Simulation summary

## PdCd$_2$I$_6$ [F222, #22]
PBE results
formation energy: -0.48 eV per atom

## LaRhBiSb [P4/nmm]
r2SCAN results
formation energy: -0.89 eV per atom

## NbBiBa$_2$N$_2$ [C2/m, #12], spin polarization neglected
r2SCAN+rVV10 results
formation energy: -1.04 eV per atom

## SnAuDy [F$\bar{4}$3m, #216]
r2SCAN results
formation energy: -0.98 eV per atom